DFT results

## C (Fd-3m), interstitial N, in its lowest form at each charge
HSE06 results
relaxation volume (charge -1, Fermi level at the valence band top): 9.9 Å³
relaxation volume (charge -1, Fermi level at the conduction band bottom): 9.0 Å³
slope of the formation energy with tensile biaxial strain in the (001) plane (charge -1, Fermi level at the valence band top, minimum over orientations): -731 meV/%
slope of the formation energy with tensile biaxial strain in the (001) plane (charge -1, Fermi level at the valence band top, maximum over orientations): -64 meV/%
slope of the formation energy with tensile strain under uniaxial stress along [110] (charge -1, Fermi level at the valence band top, minimum over orientations): -362 meV/%
slope of the formation energy with tensile strain under uniaxial stress along [110] (charge -1, Fermi level at the valence band top, maximum over orientations): -8 meV/%

## the gas-phase dissociative electron attachment e⁻ + SiFBrI2 → SiFI2⁻ + Br
ωB97M-V//ωB97X-D3(BJ) results
remark: not checked against measurements
thermochemical threshold energy at 0 K: 0.55 eV